*CH3CH2I → *CH2CH2I + *H over Pt(111) by harmonic transition-state theory on optB88-vdW//rev-vdW-DF2 (remark: the same calculation in rev-vdW-DF2 missed its lab check on barriers; further bonds break past the saddle) -> log10 of the forward rate constant in s⁻¹ at 200 °C 10.6, log10 of the forward rate constant in s⁻¹ at 300 °C 11.0, log10 of the forward rate constant in s⁻¹ at 400 °C 11.2, log10 of the reverse rate constant in s⁻¹ at 300 °C, per site at unit coverages 11.4, log10 of the reactive sticking coefficient at 300 °C 0.0
Si2=N• dangling bond near the Si2N2O/Si(001) interface, 3.2 Å into the amorphous Si2N2O from interface 2, total charge 0, reaction: N• + H2 → N-H + H by HSE06 + transition-state theory with a kT/h prefactor (remark: one path at one site in one model; only one step of a longer route, starting from an intermediate; not checked against measurements) -> log10 of the ZPE-corrected reverse rate constant in s⁻¹ at 125 °C 1.9, log10 of the ZPE-corrected reverse rate constant in s⁻¹ at 400 °C 6.6
InP (F-43m), Si on In's site at the In core of the Lomer edge dislocation, Burgers vector 1/2⟨110⟩, line along ⟨110⟩, glide plane (001), core structure: 5/7 ring, one defect per 16.7 Å of line by r2SCAN (remark: the crystal between the cell's cores is strongly sheared) -> nearest-neighbour distance of Si in the bulk, charge state +1 2.31 Å, Löwdin charge of Si in the bulk, charge state +1 0.48 e
silicon-I, Sn–Au defect pair (Sn_{Si}–Au_{Si}), charge-state-specific ground-state geometry by DD-r2SCAN (remark: the spin is unsure) -> relaxation volume (charge state +1, electron reservoir at the VBM) 13.6 Å^3, relaxation volume in charge state +1 with the Fermi level at the conduction band minimum 10.8 Å^3, lowest (most negative or least positive) strain derivative of the formation energy among defect orientations, (001) biaxial tension, charge state +1, Fermi level at the valence band maximum -166 meV/%, largest (most positive) strain derivative of the formation energy among defect orientations, (001) biaxial tension, charge state +1, Fermi level at the valence band maximum 14 meV/%, rate of change of the formation energy with uniaxial-stress tensile strain along [110], q = +1, Fermi energy at the valence band edge, lowest value over orientations -130 meV/%, strain coefficient of the formation energy (tension positive) for uniaxial loading along [110] with free lateral relaxation, most positive over orientations, charge +1, Fermi level at E_V 19 meV/%
gaseous HfCl3(OPh), name: trichloro(phenoxo)hafnium by binary-encounter-Bethe (BEB) theory on G0W0 levels//ωB97X-D3(BJ) (remark: not checked against measurements) -> Maxwellian electron-impact ionization rate coefficient at T_e = 2 eV 6.7e-16 m³/s, Maxwellian electron-impact ionization rate coefficient at T_e = 3 eV 5.7e-15 m³/s, Maxwellian electron-impact ionization rate coefficient at T_e = 5 eV 3.8e-14 m³/s, Maxwellian electron-impact ionization rate coefficient at T_e = 10 eV 2e-13 m³/s
bare tetragonal SrTiO3(001), SrO-ended, ordered monolayer of the sulfonic acid C18H38O3S (R-SO3H → RSO3* + H*, R = octadecyl, H* on a surface anion), molecules packed at 2.2 per nm², 2 to a cell by r2SCAN+rVV10 on rev-vdW-DF2 geometries (remark: not checked against measurements) -> monolayer formation energy per molecule from the uncoated substrate and the vapor (negative values favorable) -4.56 eV
SiHMe3 adsorbed on bare GaAs(110), molecular adsorption, coverage 0.74 nm⁻² by r2SCAN+rVV10 (remark: this method missed its lab check) -> adsorption energy (negative if bound) -0.69 eV
α-AlF3 (01-12) surface with one additional AlF3 unit on it, ligand transfer F* + BBr3 → Br* + BFBr2, which hands Br to the added Al atom (originally bonded to 5 F), 1.92 nm² surface cell by r2SCAN+rVV10 (remark: this method missed its lab check on barriers; a more strongly bound state lies off this path; the barrier may be largely the molecule's release from another site) -> overall barrier including desorption (largest rise from any state to a later one) 0.88 eV
Si0.5Ge0.5(100), with OH on each dimer's Si and H on its Ge, on alternate sides of the row, F atom (bonded to Si of the surface; F-surface Si 1.63 Å) of reacted SF6 (split into F4S (with no bond to the surface) and 2 × F (on Si)), coverage 0.82 per nm² by r2SCAN on r2SCAN+rVV10 geometries (remark: one random arrangement of the alloy; other products may be lower) -> net Bader charge of the fluorine atom in the ground state -0.87 e, Bader atomic charge q(F) in the core-hole final state, hole charge counted -0.07 e, screening electrons gained by the adsorbate with the core hole (Bader count, which overstates charge transfer) 0.18
CoSi2(001)/Pca2_1-Hf0.5Zr0.5O2(001)/CoSi2(001) junction in short circuit with Si termination of both electrodes, 8 cation planes thick, ordered alloy, fluorite-type CoSi2 strained to fit the film, abrupt single-domain model, polarization counted from cubic fluorite, with 1/2 O added and 1/2 H added for each outermost cation at its top interface, polarized toward the top interface by PBEsol with a finer k-mesh on r2SCAN+rVV10 geometries (remark: not checked against measurements; the electrode is strained by up to 5.1%; an electrode reconstructed; includes any change in the interface's reconstruction) -> interface hydroxylation energy vs. O2 and H2 at 0 K, without corrections -3.85 eV per OH added
substitutional Ga on an Hf site near the amorphous HfO2/amorphous InGaZnO4 interface, a-HfO2 side, 2.0 Å from interface 2, site with 6 O nearest neighbors by TASK (remark: one site in one model; a metastable level in HSE06; the glass itself may hold the carrier; involves a charge at which the stack's own anions bond to each other; not converged with the cell's size; the same calculation in HSE06 missed its lab check) -> E(+1/0) − E_V, with E_V of amorphous InGaZnO4 0.76 eV
one O2 molecule on free-standing graphene containing a divacancy with 4 O atoms substituted at its rim by rev-vdW-DF2 on r2SCAN+rVV10 geometries (remark: r2SCAN+rVV10 missed its lab check on the few such cases measured) -> physisorption energy E_phys (negative if exothermic) -0.165 eV
adsorbate-free Mo(110) surface, ordered monolayer of the phosphonic acid C6H2F5O3P (R-PO(OH)2 → RPO3H* + ½ H2, R = pentafluorophenyl) by optB88-vdW on rev-vdW-DF2 geometries (remark: this kind of calculation missed its lab check) -> most stable coverage by energy per molecule (among 2.86, 3.58 and 4.09) 4.09 molecules/nm²
amorphous InGaZnO_x (In/Ga/Zn molar ratio 10/1/1), O atom (bonded to 4 In; 2.47 Å from the defect) at an O vacancy (charge +2; the missing O was bonded to 4 In; nearest metals In at 2.1 Å, In at 2.2 Å, In at 2.5 Å, In at 2.7 Å and In at 3.0 Å) by r2SCAN (remark: such values missed their lab check; a learned potential made the glass; includes a lasting rearrangement of the glass) -> C_Q(¹⁷O) -1.33 MHz, quadrupolar asymmetry 0.77
amorphous In-Zn oxide (In:Zn = 1:5), Zn atom (bonded to 4 O; 2.33 Å from the defect) at an O vacancy (charge +2; the missing O was bonded to 4 Zn; nearest metals Zn at 2.2 Å, Zn at 2.2 Å, Zn at 2.3 Å, Zn at 2.6 Å and In at 2.9 Å) by LAK on r2SCAN geometries (remark: such values missed their lab check; a learned potential made the glass) -> nuclear quadrupole coupling constant C_Q of ⁶⁷Zn 24.5 MHz
α-cristobalite SiO2(101) with 4.9 single Si-OH groups per nm², reaction O-WCl4* + H2 → O-WHCl3* + HCl (co-reactant's ligand exchange; following O-H* + WCl5 → O-WCl4* + HCl; the grafted W is bonded to one O and one OH of the surface), 1.63 nm² surface cell by r2SCAN+rVV10 -> d(W-H) of the new bond, product 1.68 Å
Mo2N (I41/amd), Fe on Mo's site by RPBE on r2SCAN geometries (remark: not checked against measurements; the host's order may not be its lowest; the perfect host can distort, which makes this less sure; may not be converged with the cell's size) -> heat of solution of iron (references: bulk Fe and bulk Mo) 0.25 eV
aqueous conversion of [Sn(NO3)(OH)(H2O)] (roughly pyramidal, with the ion at the apex, singlet, ligand bound by 2 O) to [Sn(NO3)(OH)(H2O)2] (seesaw, singlet, ligand bound by 1 O), balanced by liquid water; ligand, in any protonation state: nitrate by ωB97M-V/SMD//B3LYP-D4 with no outer waters (remark: not checked against measurements) -> standard Gibbs energy change at 25 °C 6.8 kJ mol⁻¹
amorphous InGaZnO_x (In/Ga/Zn molar ratio 1/2/1), Ga atom (bonded to 4 O; 3.21 Å from the defect) at an O vacancy holding one H (charge -1; as H on metal; the missing O was bonded to 1 In, 1 Ga and 1 Zn; nearest metals Ga at 1.6 Å, Zn at 1.7 Å, In at 2.5 Å, Zn at 3.2 Å and Ga at 3.2 Å) by HSE06 on r2SCAN geometries (remark: such values missed their lab check; a learned potential made the glass; metals trap two of the electrons, and in HSE06 such forms are almost never as stable as charge +1) -> gallium-71 quadrupolar coupling C_Q 9.2 MHz
subsurface interstitial F under the W(110) surface, the most weakly bound atom of an adsorbed layer of 10.5 F atoms/nm² (6 per cell), with the others left on the surface, most stable site 2.15 to 4.3 Å deep by rev-vdW-DF2 -> Δr_max of the host atoms (due to all F in the cell) 0.55 Å, elastic energy stored in the cell's host lattice by all its fluorine atoms 3.21 eV
amorphous InGaZnO4 (cooled at 270 K/ps), In atom (bonded to 5 O and 1 H; to 6 O without the defect; 2.02 Å from the defect) at an O vacancy with one H 3.6 Å away (charge -1; as H on metal; the missing O was bonded to 2 In and 1 Ga; the metals nearest to the vacant site are Zn at 1.5 Å, In at 1.9 Å, Zn at 2.1 Å, Zn at 2.6 Å and Ga at 3.0 Å) by HSE06 on r2SCAN geometries (remark: such values missed their lab check, which had only other elements; a learned potential made the glass; metals trap two of the electrons, and in HSE06 such forms are almost never as stable as charge +1; includes a lasting rearrangement of the glass) -> ¹¹⁵In nuclear quadrupole coupling constant (C_Q) 202 MHz
adsorbate-free wurtzite-structure ZnO(10-10), ordered monolayer of the thiol C6H5F9S (R-SH → RS* + H*, R = 1H,1H,2H,2H-perfluorohexyl, H* on a surface anion), molecules packed at 2.98 per nm², 1 to a cell by BEEF-vdW on rev-vdW-DF2 geometries (remark: not checked against measurements) -> monolayer formation energy per molecule from the uncoated substrate and the vapor (negative values favorable) -2.21 eV
amorphous InGaZnO_x (In/Ga/Zn molar ratio 4/1/1), O atom (bonded to 2 In and 1 Ga; to 3 In and 1 Ga without the defect; 3.32 Å from the defect) at interstitial H (charge -1; as a hydroxyl; nearest metals Ga at 2.5 Å, Ga at 2.5 Å, In at 2.6 Å, In at 2.7 Å and In at 2.8 Å) by HSE06 on r2SCAN geometries (remark: such values missed their lab check; a learned potential made the glass; the structure isn't a minimum in HSE06; metals trap two of the electrons, and in HSE06 such forms are almost never as stable as charge +1) -> C_Q(¹⁷O) 4.26 MHz
clean (110) face of SnO2 in the rutile structure, N atom (in C9H17HfN2; bonded to 2 C and Hf; N-C 1.45 to 1.46 Å, N-Hf 2.04 Å) of reacted HfCp(NMe2)3 (split into C9H17HfN2 (on O) and C2H6N (on Sn)), at a coverage of 0.78/nm² by r2SCAN ΔSCF on r2SCAN+rVV10 geometries (remark: its lab check passed, but had no case like this; other products may be lower) -> N 1s core-level binding energy (CLBE, from the surface's pre-adsorption vacuum level, aligned to one measured peak) 403.91 eV
a-Al2O3/a-In3GaZn2O8 stack, Zn atom (bonded to 4 O at 1.90 to 2.12 Å; 4.5 Å from the defect's centre; 3.6 Å into the amorphous In3GaZn2O8 from the interface) at an O vacancy (charge 0; 1.1 Å into the amorphous In3GaZn2O8 from the interface) in a stack by r2SCAN ΔSCF on HSE06 geometries (remark: atoms' shifts narrowly missed their lab check; one small model of the interface; includes a wider rearrangement of the stack; atoms move off their sites) -> Zn 2p binding energy shift with respect to the same atom without the defect -0.08 eV
ordered Hf0.5Zr0.5O2 (#7), W–Al defect pair (W_{Hf}–Al_{Hf}), polar orthorhombic phase, Hf and Zr in alternate (001) planes, charge -1, spin 1, about C1 symmetry, nucleus: Zr with 7 O at 2.09 to 2.29 Å, 3.38 Å from the atom with the most spin by HSE06 (remark: hardly checked against measurements for such a metal; the isotropic part is numerically unsure by about 3 MHz; the isotropic part lacks core polarization) -> isotropic ⁹¹Zr HFCC -6.50 MHz
diffusion of the interstitial F along the Σ11 (113)[1-10] symmetric tilt grain boundary in L12 Al3Sc by PBEsol (remark: not checked against measurements) -> point-defect segregation energy from bulk Al3Sc (negative if exothermic) -1.15 eV
unsupported (-111) nanosheet comprising 6 cationic layers of m-HfO2 (P21/c), 2 H2O on each face, 2 Gd_Hf + 1 V_O per 44 Å² cell, dopants mid-film by PBEsol on r2SCAN+rVV10 geometries (remark: not checked against measurements) -> energy of solution of bixbyite Gd2O3 with formation of monoclinic HfO2 0.752 eV per Gd
clean (-111)-oriented monoclinic HfO2 surface, Co atom (in C11H10Co2O5; bonded to 4 C and Co, and to O of the surface) of the adsorbed product of the step CCTBA → CO* + C11H10Co2O5* (CCTBA dissociates at its Co-C bond), at a coverage of 0.76/nm² by PBEsol ΔSCF on r2SCAN+rVV10 geometries (remark: not checked against measurements; the product may have lower forms; less sure for a transition metal in a compound) -> core-level Co 2p3/2 binding-energy shift (relative to Co bonded to 5 C and Co in gaseous CCTBA) -0.95 eV
rutile germania (#136), Ag-for-Ge substitution (Ag_{Ge}), charge 0, spin 1/2, about D2h symmetry, nucleus: O with 2 Ge at 1.82 Å and 1 Ag at 2.05 Å, 2.05 Å from the atom with the most spin, mean of 2 alike by PBEsol on HSE06 geometries -> Fermi contact hyperfine coupling a_iso of ¹⁷O -105 MHz, anisotropic part b of the ¹⁷O hyperfine interaction (A∥ = a_iso + 2b) -26.9 MHz, e²qQ/h for ¹⁷O 8.33 MHz, spin density integrated over the atom's Voronoi cell 0.168 electrons
amorphous InGaZnO_x (In/Ga/Zn molar ratio 2/1/1), In atom (with a share of the trapped electrons; neighbours O at 2.19, 2.22, 2.23 and 2.27 Å; H at 2.06 Å; nearest metal In at 2.79 Å; 1.83 Å from the defect) at an O vacancy holding one H (charge -1; as H on metal; the missing O was bonded to 3 In and 1 Zn; nearest metals In at 1.8 Å, In at 2.1 Å, Zn at 2.2 Å, In at 2.3 Å and Ga at 3.2 Å) by r2SCAN ΔSCF (remark: not checked against measurements; a learned potential made the glass; it may ionize in a larger cell; metals trap two of the electrons, and in HSE06 such forms are almost never as stable as charge +1; without the cell's charged background, about 0.2 eV higher per unit of positive charge) -> indium 3d core-level binding energy minus its mean value in the film without defects -0.67 eV
reaction Ru(CH3)Cp(CO)2* + H* → Ru(CH3)(CO)2* + CpH* on Ru(0001) precovered with 10.1 H per nm², surface cell area 1.59 nm² by harmonic transition-state theory on optB88-vdW//rev-vdW-DF2 (remark: the same calculation in rev-vdW-DF2 missed its lab check on clean surfaces' barriers; the layer rearranges into a higher form than its reference, and a lower one may exist; the search may have missed a lower arrangement of the layer; the path may rise further; only an estimate, as no saddle converged; may be too fast, as any rise to the separated fragments isn't counted) -> log10 of the forward rate constant in site⁻¹ s⁻¹ at 200 °C and unit coverages -13.0, log10 of the forward rate constant in site⁻¹ s⁻¹ at 300 °C and unit coverages -8.2, log10 of the forward rate constant in site⁻¹ s⁻¹ at 400 °C and unit coverages -4.7